Simulation summary

compound	space group	case	theory	volume [Å³ per atom]
Cd₄SSe₂Te	I4̄, #82	-	PBEsol	28.6
CaNi4O8	R-3m	-0.5% uniaxial strain along [0001]	PET-OMat-S (machine-learned potential)	12.1
GeCu₂O₄	Fddd, #70	-	HSE06	10.9
AsF3	Pna21	at 1.5 GPa	r2SCAN+D3(BJ)	14.2
ordered Pt₃Si₀.₅Ge₁.₅	C2/m, #12	ε_[100] = +0.8%, uniaxial	r2SCAN	15.9
CaBi2SnO6	R3	-	MACE-MPA-0 (machine-learned potential)	15.3
CdB₂ZrS₃O₃	P1, #1	-	MACE-MPA-0 (machine-learned potential)	17.5
Ge₂BiSbSe₅	Cm, #8	-	HISS	27.6